DFT results

r2SCAN predicts that Yb2PdGe6 in Cmce has an electronic DOS at the Fermi energy of 0.61 per eV per atom.
r2SCAN gives ErRh3Si2 in Imma, orthorhombic an elastic constant C11 of 398 GPa, an elastic constant C12 of 114 GPa, an elastic constant C13 of 125 GPa, an elastic constant C22 of 330 GPa, an elastic constant C23 of 94.3 GPa and an elastic constant C33 of 318 GPa.